First-principles data

NiTi2Sb2 (P63/mmc, no. 194) was studied in r2SCAN meta-GGA, where its average QTAIM charge of Ti equals 1.28 e, its average QTAIM charge of Ni equals -0.58 e and its average QTAIM charge of Sb equals -0.99 e.
Within r2SCAN meta-GGA, Sn2In3RhY3 (P-62m, no. 189) is found to have an average QTAIM charge of Y of 1.59 e, an average QTAIM charge of Rh of -1.40 e, an average QTAIM charge of In of -0.13 e and an average QTAIM charge of Sn of -1.50 e.
Within r2SCAN meta-GGA, GaZr2C (P63/mmc, no. 194) is found to have an average QTAIM charge of Zr of 1.65 e, an average QTAIM charge of Ga of -1.10 e and an average QTAIM charge of C of -2.20 e.
K2PaSbO6 (P4/mmm) was studied in r2SCAN meta-GGA, where its average QTAIM charge of K equals 0.84 e, its average QTAIM charge of Pa equals 2.98 e, its average QTAIM charge of Sb equals 3.04 e and its average QTAIM charge of O equals -1.28 e.